Simulation summary

When CuTa₄S₈ (P-1, #2) is calculated with r2SCAN+rVV10, the mean Bader basin volume (Cu) is 13.4 Å³, the mean Bader basin volume (Ta) is 12.8 Å³ and the mean Bader basin volume (S) is 22.0 Å³.
We ran DFT-r2SCAN on FeNi₆Al (P4/mmm, #123) and found that its shear modulus is 106 GPa, its Young's modulus is 272 GPa, its Poisson ratio is 0.28, its density is 8.27 g/cm³, its hydrostatic bulk modulus is 206 GPa and its universal anisotropy index is 1.0.
We ran r2SCAN+rVV10 shifted to the HSE06 gap on Cs2TiBr4Cl2 (C2/m) and found that its refractive index at 589 nm (at 24° from a) is 2.06, its refractive index at 589 nm (at 23° from c) is 2.19 and its refractive index at 589 nm (along b) is 2.20.
When Hf₂TiPd₂Cu₂As₄ (Pm, #6) is calculated with DFT-r2SCAN, the mean Bader charge (Hf) is 1.69 e, the mean Bader charge (Ti) is 1.40 e, the mean Bader charge (Pd) is -0.52 e, the mean Bader charge (Cu) is 0.01 e and the mean Bader charge (As) is -0.94 e.
We ran DFT-r2SCAN on BaCuTeO₆ (P312, #149) and found that its volume is 15 Å³/atom.
We ran r2SCAN+rVV10 shifted to the HSE06 gap on C₁₆H₃₂N₄O₈S₂ (P-1, #2) and found that its onset of direct absorption at 1 per μm is 4.10 eV, its computed onset above band gap is 0.01 eV, its onset of direct absorption at 10 per μm is 4.10 eV, its direct absorption at 589 nm is 0.00 per μm and its efficiency of an ideal solar cell 0.5 μm thick by direct absorption is 0.0 %.
We ran DFT-r2SCAN on Na₆Sn₂S₇ (C2/c, #15) and found that its electrons per atom (filled shells, Sn 5s) is 1.1, its band centre from the valence band top (filled shells, Sn 5s) is -7.81 eV, its electrons per atom (filled shells, Sn 5p) is 2.0, its electrons per atom (filled shells, S 3p) is 5.0 and its band centre from the valence band top (filled shells, S 3p) is -1.27 eV.
When Rb₃(O₂)₂F (Immm, #71) is calculated with DFT-r2SCAN, the bulk modulus is 24 GPa.
We ran r2SCAN+rVV10 on Y₆AuBi₂ (P-62m, #189) and found that its electrons per atom (filled shells, Y 4d) is 2.1, its band centre from the Fermi level (filled shells, Y 4d) is -1.84 eV, its electrons per atom (filled shells, Au 5d) is 9.4, its band centre from the Fermi level (filled shells, Au 5d) is -5.22 eV, its electrons per atom (filled shells, Bi 6s) is 1.6 and its band centre from the Fermi level (filled shells, Bi 6s) is -11.54 eV.
We ran r2SCAN+U on ZnMnSiO4 (Cmcm) and found that its elastic constant (C11) is 229 GPa, its elastic constant (C12) is 83.0 GPa, its elastic constant (C13) is 77.8 GPa, its elastic constant (C22) is 267 GPa, its elastic constant (C23) is 128 GPa and its elastic constant (C33) is 324 GPa.
We ran DFT-r2SCAN on CsRbAlF6 (P3m1) and found that its magnetic moment is 0.1 μB/atom.
When Ag5BiSe5 (C2/m) is calculated with DFT-r2SCAN, the mean Bader charge (Ag) is 0.37 e, the mean Bader charge (Bi) is 1.16 e and the mean Bader charge (Se) is -0.61 e.
We ran r2SCAN+rVV10 on CsYSnBr₆ (P312, #149) and found that its energy above hull is 49 meV/atom, its cohesive energy is 3.62 eV/atom, its density is 3.69 g/cm³ and its formation energy with spin-orbit coupling is -1.669 eV/atom.
When Tl₄I₃F (Immm, #71) is calculated with DFT-HSE06, the computed least direct gap is 2.22 eV, the computed band gap with spin-orbit coupling is 1.96 eV and the computed least direct gap with spin-orbit coupling is 1.96 eV.
When Ti₂NbSi₂ (P4/mbm, #127) is calculated with DFT-r2SCAN, the interband ε2 (0.5 eV) is 58, the interband ε2 (0.75 eV) is 37, the interband ε2 (1 eV) is 36, the interband ε2 (1.25 eV) is 30, the interband ε2 (1.5 eV) is 24 and the interband ε2 (2 eV) is 19.
We ran DFT-r2SCAN on Ti4AlC2Sb (P-6m2) and found that its permittivity at 633 nm (ε1) is -1.8 and its permittivity at 633 nm (ε2) is 16.
When FrCm₂Cl₈ (Cmmm, #65) is calculated with r2SCAN+rVV10, the volume is 28 Å³/atom.
When NbVWMo (F-43m) is calculated with DFT-r2SCAN, the electrons per atom (filled shells, Nb 4d) is 4.4, the band centre from the Fermi level (filled shells, Nb 4d) is -2.07 eV, the electrons per atom (filled shells, V 3d) is 3.9, the band centre from the Fermi level (filled shells, V 3d) is -1.34 eV, the electrons per atom (filled shells, W 5d) is 4.9 and the band centre from the Fermi level (filled shells, W 5d) is -2.30 eV.
We ran DFT-r2SCAN on Zr3Pd3Sb4 (I-43d) and found that its energy above hull is 58 meV/atom, its cohesive energy is 4.71 eV/atom, its density is 8.58 g/cm³ and its formation energy with spin-orbit coupling is -0.754 eV/atom.
We ran DFT-r2SCAN on EuRhSi₃ (I4mm, #107) (remark: metallic, and in good metals electrons carry most of the heat) and found that its electronic thermal conductivity by Wiedemann Franz at 300 K (PBEsol) is 29 W/(m K), its bulk over shear modulus is 1.91, its longitudinal sound speed is 5.47 km/s, its transverse sound speed is 3.04 km/s, its mean sound speed is 3.39 km/s, its Debye temperature is 389 K and its minimum lattice thermal conductivity is 0.96 W/(m K).
We ran DFT-r2SCAN on Sc₃Pd₄Ga₂ (C2/m, #12) and found that its mean Bader basin volume (Sc) is 11.3 Å³, its mean Bader basin volume (Pd) is 22.4 Å³ and its mean Bader basin volume (Ga) is 17.0 Å³.
We ran r2SCAN+rVV10 on Ba₂MgAg₃Bi₄ (P-4m2, #115) and found that its states at the Fermi level is 0.11 per eV per atom.
When Y11Cu4Zn9 (Cmmm) is calculated with DFT-r2SCAN, the volume is 21 Å³/atom.
When Pt₂SnBi₃ (Pm, #6) is calculated with r2SCAN+rVV10, the states at the Fermi level is 0.28 per eV per atom.